At the PET-OMat-S (machine-learned potential) level, neutral Li on the P site (Li_P) in tetragonal KLi₂PS₄ in I4̄2m, tetragonal (32-atom cell, chemical potentials of the pure elements) shows a formation energy of 2.5 eV. According to DFT (PBEsol), the (11-20) surface of Au2In3Sn in R3m (7.0 Å film) has a surface energy of 0.7 J/m². At the rev-vdW-DF2 level, In4TeSeS2 in Cm shows a formation energy of -0.5 eV per atom. At the r2SCAN meta-GGA level, a Ga atom occupying an Al lattice site (Ga_Al) (next to 9 Al and 5 Ru) in tetragonal Ru₂Al₃ in I4/mmm, tetragonal (substitution level 1/27) shows a lattice constant a of 3.076 Å, a lattice constant c of 14.29 Å, a mean distance from the doped site to its 14 nearest neighbours of 2.774 Å and a change in volume per atom of 0.027 %. According to DFT-LDA, cubic Rb₄Ca₃CdCl₁₂ in Im3̄m, cubic has a formation energy of -2.2 eV per atom. At the DFT-LDA level, orthorhombic SnWO₅ in Pmc2₁, orthorhombic shows an elastic Debye temperature of 460.8 K. According to DFT (PBE), Bi substituting for As in Al2PAs in R3m (1 in 13) (remark: doubtful: it includes the strain energy of another functional's geometry) has a substitution energy of 1.7 eV. At the LAK level, tetragonal AuReO₄ in I4₁/a, tetragonal shows a hole mass (harmonic mean over directions) of 1.688 m_e.